Computed values

| compound | symmetry | functional | electron mass 7° off the a-axis [m_e] | electron effective mass m_e* along the b direction [m_e] | electron effective mass at 7° from the normal to the ab plane [m_e] |
|---|---|---|---|---|---|
| Zn4(P2Se6)3 | #12 | r2SCAN+rVV10 | 1.2 | 1.8 | 5.0 |